Calculated properties

Crystal & Space group & Case & Method & Remark & Result \\
\hline
ordered Pb$_{3}$SnSe$_{3.5}$Te$_{0.5}$ & Pm & neutral interstitial tin ($\mathrm{Sn_{i}}$), supercell size: 32 atoms, reference: pure elements & r²SCAN+SOC & doubtful: it includes the strain energy of another functional's geometry & formation enthalpy 2.03 eV \\
ordered CdSe$_{0.25}$S$_{0.25}$Te$_{0.5}$ & I$\bar{4}$ & - & mBJ & - & electron band mass 0.17 m0 \\